First-principles data

- gas-phase reaction ReCp(CO)2(PEt3) → ReCp(CO)2 + PEt3: ωB97M-V//PBE0-D3(BJ) (remark: not checked against measurements) BDE at 298 K 300.5 kJ mol⁻¹, Gibbs free energy change of the reaction at 298 K and 1 bar 240 kJ mol⁻¹, Gibbs free energy change of the reaction at 500 K and 1 bar 198 kJ mol⁻¹, Gibbs free energy change of the reaction at 700 K and 1 bar 155 kJ mol⁻¹